Simulation summary

crystal  system  theory  remark  result
hydroxylated α-cristobalite SiO$_2$(101) (single silanols, 4.9 OH/nm²)  band of the O-H stretch of OH bonded to Hf (the lower in wavenumber of 2 such; one mode per cell) at the reacting site before the step O-HfCl(OH)2* + H2O → O-Hf(OH)3* + HCl (earlier: HfCl4 binds at O-H and loses Cl as HCl, then H2O replaces the grafted group's Cl with OH, releasing HCl (twice)), 1.6 nm² cell  DFT (PBEsol)  not checked against measurements; rough, from few k-points  in-plane infrared intensity I$_x$ + I$_y$ per cell 41 km/mol
fluorinated monoclinic HfO2(-111), with 18.3 F per nm²  C atom (bonded to 3 H and N; one of 8 alike) of intact adsorbed Zr(NMe2)4, coverage 0.76 per nm²  r2SCAN on r2SCAN+rVV10 geometries  the surface is metastable, as it has a lower form; a bond of the surface opens  Q$_{Bader}$ of C (ground state) 0.37 e; QTAIM charge of C in the presence of the core hole, including the hole's charge -0.76 e; Bader electrons gained by the adsorbate upon core-hole creation (overestimates the charge transfer) 0.15; range of initial-state C 1s core-level shifts among like atoms (max − min) 0.60 eV